Task: estimate the optB88-vdW//rev-vdW-DF2 result for C2 dissociation (C2* → 2 C*) over Mo(111) (remark: not checked against measurements).
Answer: reaction energy at infinite separation of the adsorbed species 0.76 eV

Task: estimate the rev-vdW-DF2 result for the reaction CH2CO* → CHCO* + H* on Ni(111) (remark: not checked against measurements).
Answer: reaction energy at infinite separation of the adsorbed species -0.42 eV

Task: estimate the rev-vdW-DF2 result for the reaction AlCpI* → AlI* + (Cp)* on Al-terminated Al3Ta(110) (remark: this method puts whole depositions too far uphill; the surface itself rearranges).
Answer: reaction energy at infinite separation of the adsorbed species 0.38 eV

Task: estimate the rev-vdW-DF2 result for the reaction Sc(C2H5)Cp2* → Sc(C2H4)Cp2* + H* on Al/Sc-terminated Al3Sc(111) (remark: this method puts whole depositions too far uphill).
Answer: reaction energy at infinite separation of the adsorbed species -0.07 eV

Q: What does RPBE//rev-vdW-DF2 give for the reaction Ir(MeCp)(chd)* → Ir(chd)* + (MeCp)* on Ir(111) (chd: 1,3-cyclohexadiene) (remark: this method puts whole depositions too far uphill)?
A: The reaction energy at infinite separation of the adsorbed species is -2.25 eV.

Q: What does r2SCAN+rVV10 give for the reaction O-H* + HfCp(NMe2)3 → O-Hf(C5H5)(NMe2)2* + HNMe2 (HfCp(NMe2)3 = (cyclopentadienyl)tris(dimethylamido)hafnium) at a full inhibitor layer of butyltrihydroxysilane (bound by Si(nBu)(OH)3 + H* → SiC4H11O2* + H2O; 2.8 per nm²) on amorphous SiO2 with 4.1×10¹⁴ OH/cm² (supercell area of 1.45 nm²) (remark: not checked against measurements; one patch of a glass that a learned potential made; the separated products may be too high; the slab has a lower form)?
A: The ΔE_rxn (separated reactants → separated products) is -0.21 eV.

Task: estimate the optB88-vdW//rev-vdW-DF2 result for the reaction CHCHCHCHCHCO* + O* → CCHCHCHCHCO* + OH* on Rh(111) (remark: not checked against measurements).
Answer: reaction energy at infinite separation of the adsorbed species 0.08 eV

Task: estimate the rev-vdW-DF2 result for the dissociation of Ru(TMM)(CO)* into Ru(CO)* and TMM* on Ru(10-15) (tmm: trimethylenemethane) (remark: this method puts whole depositions too far uphill).
Answer: reaction energy at infinite separation of the adsorbed species 0.01 eV

Q: What does optB88-vdW//r2SCAN+rVV10 give for the reaction O-H* + Ru(dmbd)(CO)3 → O-Ru(CO)3(dmbd·H)* (Ru(dmbd)(CO)3 = tricarbonyl(2,3-dimethylbutadiene)ruthenium) on β-Si3N4(0001) with mixed OH/NH termination (6.0 and 6.0 groups per nm², respectively) (supercell area of 1.50 nm²) (remark: not checked against measurements; the slab has a lower form)?
A: The adsorbed-product state energy with respect to the isolated reactants is -0.62 eV.

Task: estimate the RPBE//r2SCAN+rVV10 result for the ligand transfer F* + Ga(NMe2)3 → NMe2* + GaF(NMe2)2, which hands NMe2 to a top Hf atom (originally bonded to 5 F and 1 O) on F-covered amorphous HfO2 (6.7 F atoms/nm²) (cell area 1.19 nm²) (remark: not checked against measurements; one patch of a glass that a learned potential made; the product has a lower form; the surface is metastable, as it has a lower form).
Answer: ΔE_rxn (separated reactants → separated products) 0.41 eV and desorption energy (E_des) of the gas-phase product -0.06 eV

Task: estimate the PBE0-D3(BJ) on r2SCAN+rVV10 geometries result for the reaction Si-CH3 + H2S → Si-SH + CH4 of one molecule with one Si-CH3 bond in organosilicate glass (SiCOH) with CH3/Si = 2/3 (Si27C18O45H54 model) (site selected as typical, Si–C distance 1.84 Å, first shell of 3 O and 1 C for the attacked Si, 3 H and 1 Si for the leaving C, Si–C–neighbor angles 111°, 111°, 111°) (remark: the same calculation in r2SCAN+rVV10 missed its lab check on reaction energies; the glass is a bond-switching model).
Answer: reaction energy (relative to the gas-phase molecule and pristine glass, by-product in the gas phase, negative if exothermic) -0.67 eV

Q: What does optB88-vdW//rev-vdW-DF2 give for CH3CHCHC(CH3)O* → CH3CCHC(CH3)O* + H* on the Al-terminated RuAl(100) surface (remark: not checked against measurements)?
A: The reaction energy at infinite separation of the adsorbed species is 0.85 eV.

Task: estimate the r2SCAN+rVV10 result for the reaction [C5H7O2]* + MoO2Cl2 → Cl* + [C5H7O2]MoO2Cl* at a full inhibitor layer of acetylacetone (enol) (bound by Hacac → C5H7O2* + ½ H2; 2.7 per nm²) on pristine Co(0001) (supercell area of 1.47 nm²) (remark: not checked against measurements).
Answer: adsorbed-product state energy with respect to the isolated reactants -0.53 eV

Q: What does r2SCAN+rVV10//rev-vdW-DF2 give for the reaction MoO2(NH3)Br2* → MoO2Br2* + NH3* on Mo/N-terminated β-Mo2N(001) (remark: this method puts whole depositions too far uphill; the program warned about an electronic state)?
A: The reaction energy at infinite separation of the adsorbed species is -0.11 eV.

Q: What does r2SCAN+rVV10//rev-vdW-DF2 give for Ta(CH3OH)(CH3O)(NH)(ads) → Ta(CH3O)(NH)(ads) + CH3OH(ads) on ε-TaN(10-11) (N termination) (remark: this method puts whole depositions too far uphill)?
A: The reaction energy at infinite separation of the adsorbed species is -0.38 eV.

Q: What does rev-vdW-DF2//r2SCAN+rVV10 give for the reaction Ru(dmbd)(CO)3 → Ru(dmbd)(CO)2* + CO (Ru(dmbd)(CO)3 = tricarbonyl(2,3-dimethylbutadiene)ruthenium) on amorphous WO3 with 4.1 OH per nm² (a model of tungsten's native oxide) (1.46 nm² cell) (remark: not checked against measurements; one patch of a glass that a learned potential made)?
A: The adsorbed-product state energy with respect to the isolated reactants is 0.87 eV, the ΔE_rxn (separated reactants → separated products) is 0.95 eV and the product desorption energy is 0.08 eV.